Simulation summary

At the r2SCAN level, PbSn (#166) (uniaxial strain ε = -3% along [1-100]) shows a density of states within about 0.2 eV of the Fermi level of 0.163 states/eV per atom, an energy relative to the unstrained cell of 4.428 meV/atom and a uniaxial stress, positive in tension of -1.234 GPa.

According to PBEsol, NiAl2 (#11) has a density of states within about 0.2 eV of the Fermi level of 0.461 states/eV per atom, a Drude plasma energy (mean over directions) of 4.788 eV and a resistivity times mean free path, ρλ (mean over directions) of 11.87 10⁻¹⁶ Ω m².

According to AM05, Pt2Te (P63/mmc) has a density of states within about 0.2 eV of the Fermi level of 0.482 states/eV per atom.

According to HSE06, Zr4CN2 (#119) (with the lattice vectors of Nb4CN2) has a density of states within about 0.2 eV of the Fermi level of 0.503 states/eV per atom.

At the HSE06 level, BaAuGaGe2 (#119) shows a density of states within about 0.2 eV of the Fermi level of 0.218 states/eV per atom.

According to PBEsol, Ta5C2Ge2Sn (#160) has a density of states within about 0.2 eV of the Fermi level of 0.681 states/eV per atom.

According to vdW-DF, TaAg2In (#10) has a density of states within about 0.2 eV of the Fermi level of 0.604 states/eV per atom and a mean Fermi velocity of 3.603 10⁵ m/s.

According to TM, TiGe (#194) has a density of states within about 0.2 eV of the Fermi level of 0.502 states/eV per atom and a mean Fermi velocity of 3.347 10⁵ m/s.

According to r2SCAN, Ti2CrN (#166) (with the lattice vectors of Zr2CrN) has a density of states within about 0.2 eV of the Fermi level of 0.777 states/eV per atom, a mean Fermi velocity of 2.374 10⁵ m/s, a spin polarisation near the Fermi level of 5.87 % and a largest spin moment on one atom of 4.362 μB.

At the r2SCAN level, Hf3ZrCN3 (P4/mmm) shows a density of states within about 0.2 eV of the Fermi level of 0.274 states/eV per atom.

At the SOGGA level, HfFeIrIn (#216) shows a density of states within about 0.2 eV of the Fermi level of 0.248 states/eV per atom and a mean Fermi velocity of 2.490 10⁵ m/s.

According to r2SCAN, NiAlGe (#216) has a density of states within about 0.2 eV of the Fermi level of 0.330 states/eV per atom and a mean Fermi velocity of 9.203 10⁵ m/s.

At the BLYP level, Sc3Zn2Ga (#164) shows a density of states within about 0.2 eV of the Fermi level of 0.831 states/eV per atom.

According to HSE06+D3(BJ), In3Te4 (#166) (-1% isotropic strain within the (0001) plane) has a density of states within about 0.2 eV of the Fermi level of 0.175 states/eV per atom, an energy relative to the unstrained cell of 1.780 meV/atom and a mean in-plane stress, positive in tension of -0.986 GPa.

At the HSE06 level, Ba4CuZn (#123) (with the lattice vectors of Ba4AgZn) shows a density of states within about 0.2 eV of the Fermi level of 1.072 states/eV per atom.

According to MN15-L, TiWN (#157) has a density of states within about 0.2 eV of the Fermi level of 0.365 states/eV per atom.

According to HSE06, MnFe2 (#63) (-1.2% isotropic strain within the (100) plane) has a density of states within about 0.2 eV of the Fermi level of 0.719 states/eV per atom, an energy relative to the unstrained cell of 6.402 meV/atom and a mean in-plane stress, positive in tension of -8.596 GPa.

According to optB88-vdW, WRu (#146) (with the lattice vectors of WMo) has a density of states within about 0.2 eV of the Fermi level of 1.032 states/eV per atom.

According to HSE06, WCo5 (P-62m) has a density of states within about 0.2 eV of the Fermi level of 0.304 states/eV per atom, a spin polarisation near the Fermi level of -9.40 % and a largest spin moment on one atom of 2.031 μB.

At the LDA level, Lu3AsS2 (#164) shows a density of states within about 0.2 eV of the Fermi level of 0.333 states/eV per atom.

According to MS2, In2SbSe (#123) (with the lattice vectors of In2SbTe) has a density of states within about 0.2 eV of the Fermi level of 0.381 states/eV per atom and a mean Fermi velocity of 8.828 10⁵ m/s.

According to HSEsol, trigonal barium disilicide (-1.5% isotropic strain within the (0001) plane) has a density of states within about 0.2 eV of the Fermi level of 0.218 states/eV per atom, a mean Fermi velocity of 6.283 10⁵ m/s, an energy relative to the unstrained cell of 5.588 meV/atom and a mean in-plane stress, positive in tension of -2.439 GPa.

At the vdW-DF-C09 level, LaAgAs (#187) shows a density of states within about 0.2 eV of the Fermi level of 0.824 states/eV per atom and a mean Fermi velocity of 3.113 10⁵ m/s.

According to HSE06, Ti2Sn (#139) (applied [001]–[100] shear of +1.2%) has a density of states within about 0.2 eV of the Fermi level of 0.785 states/eV per atom, a mean Fermi velocity of 2.228 10⁵ m/s, an energy relative to the unstrained cell of 0.737 meV/atom and a shear stress of 1.104 GPa.